Calculated properties

[r2SCAN+rVV10] HfSnS4 in P-3m1, substitutional Nb on the Hf site (Nb_Hf), on 1 of 4 sublattice sites (remark: doubtful): net magnetic moment of the simulation cell (spin only) = 1 Bohr magnetons, maximum local spin moment = 0.709 Bohr magnetons
[PBEsol] Ga2AlN3 in I-4m2, neutral N vacancy (V_N) (next to 4 Ga), periodic cell with 30 atoms: net magnetic moment of the simulation cell (spin only) = 0.926 Bohr magnetons, maximum local spin moment = 0.059 Bohr magnetons
[PBE+D3(BJ)] zinc-blende BP in F-43m, neutral B vacancy, 54-atom cell (remark: doubtful): net magnetic moment of the simulation cell (spin only) = 0.000 Bohr magnetons, maximum local spin moment = 0.000 Bohr magnetons
[LDA] willemite-II Si3N4 in I-43d, neutral Si vacancy, 28-atom cell: net magnetic moment of the simulation cell (spin only) = 4 Bohr magnetons, maximum local spin moment = 0.406 Bohr magnetons
[PBEsol] RbLuSe2 in R-3m, substitutional Ba on the Rb site (Ba_Rb), on 1 of 7 sublattice sites (remark: doubtful): net magnetic moment of the simulation cell (spin only) = 0.165 Bohr magnetons, maximum local spin moment = 0.005 Bohr magnetons
[PBE] Mg3ZnO4 in Pm-3m, substitutional N on the O site (N_O) (next to 4 Mg and 2 Zn), doped with 6.25% nitrogen (remark: doubtful): net magnetic moment of the simulation cell (spin only) = 0.313 Bohr magnetons, maximum local spin moment = 0.085 Bohr magnetons
[PBEsol] Ba3ZrSn2O9 in P-3m1, neutral Ba vacancy (site 2 of 2), 45-atom cell (remark: doubtful: the moment doesn't fit the electron count, so bands are partly filled on this k-mesh): net magnetic moment of the simulation cell (spin only) = 1.864 Bohr magnetons, maximum local spin moment = 0.085 Bohr magnetons
[PBEsol] BaSrTi2O6 in I4mm, N substituting for O (site 2 of 2), 16.7% N: net magnetic moment of the simulation cell (spin only) = 1 Bohr magnetons, maximum local spin moment = 0.577 Bohr magnetons
[r2SCAN] In2GaAlO6 in P-6m2, substitutional Pb on the In site (Pb_In), on 1 of 8 sublattice sites (remark: doubtful): net magnetic moment of the simulation cell (spin only) = 0.124 Bohr magnetons, maximum local spin moment = 0.022 Bohr magnetons
[r2SCAN] B3Al3P5As in Pmm2, neutral P vacancy (V_P) (site 2 of 3), periodic cell with 24 atoms: net magnetic moment of the simulation cell (spin only) = 1 Bohr magnetons, maximum local spin moment = 0.166 Bohr magnetons
[PBEsol] CdAs2 in I4122, neutral As-on-Cd antisite, 24-atom cell (remark: doubtful: the moment doesn't fit the electron count, so bands are partly filled on this k-mesh): net magnetic moment of the simulation cell (spin only) = 0.505 Bohr magnetons, maximum local spin moment = 0.103 Bohr magnetons
[PBEsol] Mg3MnO4 in Pm-3m, Fe substituting for Mn, 1 in 4: net magnetic moment of the simulation cell (spin only) = 1 Bohr magnetons, maximum local spin moment = 4.245 Bohr magnetons
[HSEsol] SnSi5Ge6 in Cm, neutral Ge vacancy (V_Ge) (site 4 of 6), periodic cell with 36 atoms: net magnetic moment of the simulation cell (spin only) = 1.991 Bohr magnetons, maximum local spin moment = 0.134 Bohr magnetons
[PBE] GaAl2N3 in Cmc21, neutral Al vacancy (site 1 of 2), 48-atom cell: net magnetic moment of the simulation cell (spin only) = 3.001 Bohr magnetons, maximum local spin moment = 0.430 Bohr magnetons
[PBE] Li2ZrF6 in P-31m, neutral Cu interstitial, 27-atom cell: net magnetic moment of the simulation cell (spin only) = 1 Bohr magnetons, maximum local spin moment = 0.150 Bohr magnetons
[PBE] 4H-zinc monosulfide in P63mc, neutral Zn vacancy (V_Zn) (site 2 of 2), periodic cell with 32 atoms (remark: doubtful: the moment doesn't fit the electron count, so bands are partly filled on this k-mesh): net magnetic moment of the simulation cell (spin only) = 0.650 Bohr magnetons, maximum local spin moment = 0.078 Bohr magnetons
[PBEsol] 3R-copper(I) gallium oxide, neutral Ga vacancy (V_Ga), periodic cell with 28 atoms: net magnetic moment of the simulation cell (spin only) = 2.999 Bohr magnetons, maximum local spin moment = 0.269 Bohr magnetons
[r2SCAN] titanium(IV) oxide-II, substitutional Cl on the O site (Cl_O), on 1 of 16 sublattice sites: net magnetic moment of the simulation cell (spin only) = 1 Bohr magnetons, maximum local spin moment = 0.296 Bohr magnetons
[BLYP] O3-NaRhO2, substitutional Pt on the Rh site (Pt_Rh), +0.75% (0001) epitaxial strain, dopant fraction 1/7: net magnetic moment of the simulation cell (spin only) = 1 Bohr magnetons, maximum local spin moment = 0.460 Bohr magnetons
[PBE] ScAl2N3 in P-3m1, substitutional C on the N site (C_N) (next to 1 Al and 4 Sc), on 1 of 18 sublattice sites (remark: doubtful): net magnetic moment of the simulation cell (spin only) = 0.938 Bohr magnetons
[PBEsol] Ba2GeSe2Te2 in P21/m, substitutional Bi on the Te site (Bi_Te) (site 2 of 2), on 1 of 8 sublattice sites: net magnetic moment of the simulation cell (spin only) = 1 Bohr magnetons, maximum local spin moment = 0.216 Bohr magnetons
[PBEsol] ZrHfO4 in I-4m2, neutral Zr vacancy (V_Zr), periodic cell with 30 atoms: net magnetic moment of the simulation cell (spin only) = 4 Bohr magnetons, maximum local spin moment = 0.502 Bohr magnetons
[PBEsol] Al3V3N8 in R3, substitutional Sn on the Al site (Sn_Al), on 1 of 6 sublattice sites (remark: doubtful: the moment doesn't fit the electron count, so bands are partly filled on this k-mesh): net magnetic moment of the simulation cell (spin only) = 0.851 Bohr magnetons, maximum local spin moment = 0.189 Bohr magnetons
[r2SCAN] GeSi2N4 in Pm, substitutional Ga on the Ge site (Ga_Ge) (site 1 of 2), on 1 of 4 sublattice sites (remark: doubtful: the moment doesn't fit the electron count, so bands are partly filled on this k-mesh): net magnetic moment of the simulation cell (spin only) = 0.751 Bohr magnetons, maximum local spin moment = 0.196 Bohr magnetons
[PBE+D3(BJ)] In3GaTe2Se2 in P3m1, substitutional Hg on the In site (Hg_In) (next to 1 In and 3 Te), on 1 of 12 sublattice sites (remark: doubtful: the moment doesn't fit the electron count, so bands are partly filled on this k-mesh): net magnetic moment of the simulation cell (spin only) = 0.705 Bohr magnetons, maximum local spin moment = 0.035 Bohr magnetons
[PBE] Mg3CdZn2O6 in P3m1, substitutional Fe on the Zn site (Fe_Zn) (site 2 of 2), on 1 of 6 sublattice sites (remark: doubtful: the moment doesn't fit the electron count, so bands are partly filled on this k-mesh): net magnetic moment of the simulation cell (spin only) = 4.124 Bohr magnetons, maximum local spin moment = 3.631 Bohr magnetons
[PBEsol] In2AlAs3 in P3m1, neutral As vacancy (next to 3 Al and 1 In), 24-atom cell (remark: doubtful: the moment doesn't fit the electron count, so bands are partly filled on this k-mesh): net magnetic moment of the simulation cell (spin only) = 0.761 Bohr magnetons, maximum local spin moment = 0.040 Bohr magnetons
[PBE] Cd5STe4 in Cm, substitutional Al on the Cd site (Al_Cd) (site 4 of 5), on 1 of 15 sublattice sites (remark: doubtful): net magnetic moment of the simulation cell (spin only) = 0.379 Bohr magnetons, maximum local spin moment = 0.019 Bohr magnetons
[rSCAN] Al2GaP2As in P3m1, neutral Al vacancy (V_Al) (next to 4 P), periodic cell with 24 atoms (remark: doubtful: the moment doesn't fit the electron count, so bands are partly filled on this k-mesh): net magnetic moment of the simulation cell (spin only) = 1.222 Bohr magnetons, maximum local spin moment = 0.215 Bohr magnetons
[r2SCAN+D4] BiSbTe3 in R3m, neutral Bi vacancy (V_Bi), periodic cell with 35 atoms (remark: doubtful): net magnetic moment of the simulation cell (spin only) = 0.172 Bohr magnetons, maximum local spin moment = 0.020 Bohr magnetons
[r2SCAN] NiHfO3 in R-3, neutral Hf vacancy (V_Hf), periodic cell with 40 atoms: net magnetic moment of the simulation cell (spin only) = 12 Bohr magnetons, maximum local spin moment = 1.680 Bohr magnetons
[PBEsol+D3] Cd3Zn5S4Se4 in P1, neutral Cd vacancy (site 3 of 3), 32-atom cell (remark: doubtful): net magnetic moment of the simulation cell (spin only) = 0.222 Bohr magnetons, maximum local spin moment = 0.051 Bohr magnetons